a free-standing (001) film of 4 cation layers cut from polar orthorhombic (Pca21) HfO2, polar axis c, with 2 H2O taken up on each face per 26 Å² cell
functional: r2SCAN+rVV10
remark: not checked against measurements; includes the effect of the field from its faces' net charge; it may have no barrier to the lower form; only metastable
half the slab's total excess 2D stress along the 5.01 Å lattice vector (tensile positive): -2.91 N/m
half the slab's total excess 2D stress perpendicular to the 5.01 Å lattice vector (tensile positive): -2.79 N/m
absolute in-plane excess shear stress per surface parallel to the 5.01 Å cell edge: 0.11 N/m